Simulation summary

Al3 Cu2 Rh1 Zr3 (P31m), neutral vacant zirconium site (Va_Zr), 27 atoms per supercell; r²SCAN+D3(BJ)-ATM; density of states within about 0.4 eV of the Fermi level: 0.687 states/eV per atom
LiInP₂O₇ (lithium indium diphosphate) (P2₁), magnesium atom occupying a lithium lattice site (Mg_Li), on 1 of 6 sublattice sites; DFT-r2SCAN (remark: doubtful: the cell isn't fully relaxed); substitution energy: 1.38 eV
Co2B (I4/mcm), P substituting for B, 1 in 8; PET-OMat-S (machine-learned potential); substitution energy: 0.02 eV
Hf3Ti2C2N3 (Imm2), (010) surface, 4.5 Å film; r²SCAN+SOC (remark: doubtful); density of states within about 0.2 eV of the Fermi level: 0.324 states/eV per atom